First-principles data

crystal, symmetry, functional, result, experimental value
Chevrel-phase Mo₃S₄, -, r2SCAN, ρ 5.11 g cm⁻³; E_hull (compound itself excluded from the hull) 51 meV atom⁻¹; cohesive energy 4.89 eV/atom; DOS at EF 0.58 per eV per atom, density 5.2 g/cm³ (X-ray density from lattice parameters)
ordered ReSe₀.₅S₁.₅, Imm2, vdW-DF-cx, ρ 8.48 g cm⁻³; E_hull (compound itself excluded from the hull) 26 meV atom⁻¹, -
erbium silicide (Er₃Si₅), P6̄2m, r2SCAN+rVV10, ρ 7.11 g cm⁻³; E_hull (compound itself excluded from the hull) 8 meV atom⁻¹; DOS at EF 0.30 per eV per atom, -
BeH2, P-4m2, r2SCAN, ρ 0.75 g cm⁻³; cohesive energy 2.82 eV/atom, BeH2 (amorphous): density 0.65 g/cm³ (298 K)